An O atom (bonded to 2 In and 1 Ga; 2.88 Å from the defect) at interstitial H (charge -1; as H on metal; nearest metals Ga at 1.6 Å, Ga at 2.0 Å, Ga at 2.8 Å, Zn at 3.3 Å and In at 3.4 Å) in InGaZnO4 (amorphous, low density, 4.75 g/cm³) was studied in r²SCAN (remark: not checked against measurements; a learned potential made the glass; usually not the lowest form at this charge; without the cell's charged background, about 0.2 eV higher per unit of positive charge; with the core hole its sign may differ), where its initial-state contribution to the O 1s binding energy shift from the average over O atoms in the defect-free film equals -0.24 eV and its change in the atom's initial-state O 1s binding energy on introducing the defect equals -0.18 eV.